NbNi2Zn3 [P4/mmm, #123], (101) face, slab thickness = 10.9 Å by r²SCAN => density of states N(E) averaged over approximately E_F ± 0.2 eV 0.640 states/eV per atom
Fe4CoPt3 [I4/mmm, #139], (100) face, slab thickness = 5.6 Å by PBEsol => density of states N(E) averaged over approximately E_F ± 0.2 eV 1.111 states/eV per atom, DOS spin polarization near E_F -59.29 %, maximum atom-resolved spin moment 3.086 Bohr magnetons
UCu2Si2 [I4/mmm, #139], (100) face, slab thickness = 3.9 Å by r²SCAN (remark: doubtful: the cell isn't fully relaxed) => density of states N(E) averaged over approximately E_F ± 0.2 eV 0.596 states/eV per atom, DOS spin polarization near E_F 61.34 %, maximum atom-resolved spin moment 2.603 Bohr magnetons
Ti5IrGa2 [I4/mmm, #139], (100) face, slab thickness = 4.5 Å by MS1 => density of states N(E) averaged over approximately E_F ± 0.2 eV 1.191 states/eV per atom
YAuIn [P-62m], (10-10) surface, 19.8 Å film by r2SCAN+SOC => density of states N(E) averaged over approximately E_F ± 0.2 eV 0.529 states/eV per atom
Ti2MoGe2Si4, (001)-oriented slab, film thickness ~13 Å, plane indexed on the ordered lattice, Pt replacing the outermost Si atoms by HSE06 => density of states N(E) averaged over approximately E_F ± 0.2 eV 0.476 states/eV per atom
PtNi3 [R-3m, #166], (10-10) face, slab thickness = 5.3 Å by r²SCAN => density of states N(E) averaged over approximately E_F ± 0.2 eV 0.863 states/eV per atom, DOS spin polarization near E_F -61.78 %, maximum atom-resolved spin moment 1.120 Bohr magnetons
tetragonal MnRh2Sb by BLYP => density of states N(E) averaged over approximately E_F ± 0.2 eV 0.395 states/eV per atom, average Fermi velocity 5.087 10⁵ m/s, DOS spin polarization near E_F -1.40 %, maximum atom-resolved spin moment 3.605 Bohr magnetons
Ba4Mg5Y, (110) film, about 12 Å thick (on the ordered crystal's own axes), with La for the outermost Ba by HSE06 => density of states N(E) averaged over approximately E_F ± 0.2 eV 0.845 states/eV per atom
Au2ZnGa2 [P-3m1, #164], (0001) face, slab thickness = 5.3 Å by PBEsol => density of states N(E) averaged over approximately E_F ± 0.2 eV 0.503 states/eV per atom
BaInGe [P3m1, #156] by LDA => density of states N(E) averaged over approximately E_F ± 0.2 eV 0.473 states/eV per atom, average Fermi velocity 5.502 10⁵ m/s
Pd2In3, (100)-oriented slab, t ≈ 11 Å, outermost In atoms replaced with Sn by HSE06 (remark: doubtful) => density of states N(E) averaged over approximately E_F ± 0.2 eV 0.230 states/eV per atom
PdGeBi [C2/m] by optPBE-vdW => density of states N(E) averaged over approximately E_F ± 0.2 eV 0.368 states/eV per atom
Y3GeTe2 [P-3m1, #164], (11-20) face, slab thickness = 8.5 Å by HSE06 => density of states N(E) averaged over approximately E_F ± 0.2 eV 0.405 states/eV per atom
RuCuAl2 [Fm-3m], (110) surface, 10.5 Å film by vdW-DF-C09 => density of states N(E) averaged over approximately E_F ± 0.2 eV 0.413 states/eV per atom
Sc3Pd2Al3Si [P-62m, #189], (10-10) face, slab thickness = 6.1 Å by r²SCAN (remark: doubtful) => density of states N(E) averaged over approximately E_F ± 0.2 eV 0.740 states/eV per atom